Compound, Space group, Case, Method, 1D u_rms(Sb) at 298 K (r2SCAN+rVV10) [angstrom]
NiPdSb2, P-3m1, element: Sb, "r²SCAN+rVV10, harmonic", 0.078